| formula | symmetry | case | method | remark | ω_max(Γ) [1/cm] |
|---|---|---|---|---|---|
| tetragonal V7Cu | I4/mmm, no. 139 | - | PET-OMAD-S (machine-learned potential) | without LO-TO splitting | 279 |
| rhombohedral SnSi6C2Ge5 | R3m, no. 160 | - | PET-OMAD-S (machine-learned potential) | without LO-TO splitting | 735 |
| cubic La6InSe8 | Fm-3m, no. 225 | - | GGA-PBEsol | without LO-TO splitting | 185 |
| monoclinic InHfTi2N4 | P2/m, no. 10 | - | PET-OMat-S (machine-learned potential) | without LO-TO splitting | 550 |
| cubic Au2CuSn | Fm-3m, no. 225 | - | PET-OMat-S (machine-learned potential) | without LO-TO splitting | 113 |
| Nb6MoCo5 | Immm | - | SevenNet-0 (machine-learned potential) | without LO-TO splitting | 201 |
| CrAu2 | Pnma | - | r²SCAN | not the ground state; without LO-TO splitting | 202 |
| monoclinic C10H10Br4 | P2_1/c, no. 14 | P = 6 GPa | rVV10 | without LO-TO splitting | 3141 |
| triclinic C3F6 | P-1, no. 2 | P = 4 GPa | HSE06+D3(BJ) | without LO-TO splitting | 1880 |
| trigonal Cs2PdTeO6 | P-3m1, no. 164 | - | PET-OMAD-S (machine-learned potential) | without LO-TO splitting | 679 |
| BaZrTi2O7 | C2 | - | MACE-MPA-0+D3(BJ) (machine-learned potential) | without LO-TO splitting | 831 |
| monoclinic Sn2Cd4Se3Te3 | Cm, no. 8 | - | PET-OMat-S (machine-learned potential) | without LO-TO splitting | 173 |